## MoOF$_{2}$ adsorbate on Mo(110)
optB88-vdW//rev-vdW-DF2 results
remark: the same calculation in rev-vdW-DF2 missed its lab check on binding energies; some starts fell apart, so it may be short-lived
adsorption Gibbs free energy ΔG$_{ads}$(T, p) at T = 200 °C and p = 10 Pa, harmonic approximation: -3.00 eV
adsorption Gibbs free energy ΔG$_{ads}$(T, p) at T = 300 °C and p = 10 Pa, harmonic approximation: -2.71 eV
adsorption Gibbs free energy ΔG$_{ads}$(T, p) at T = 400 °C and p = 10 Pa, harmonic approximation: -2.43 eV